r²SCAN gives interstitial B in MoN in Pnma (another low site, B next to 3 N, 1.65 Å from the nearest ideal N site) a B vibrational energy ħω (lowest of three modes, frozen host lattice) of 71 meV, a B vibrational energy ħω (middle of three modes, frozen host lattice) of 81 meV and an energy of the highest of the three local vibrational modes of B in a frozen host lattice of 87 meV.